Calculated properties

AgGaSc₂ (Fm3̄m), neutral interstitial carbon, 32-atom host supercell, chemical potentials taken from the elemental phases; r2SCAN+SOC (remark: doubtful: it includes the strain energy of another functional's geometry); defect formation enthalpy ΔH_f 0.2 eV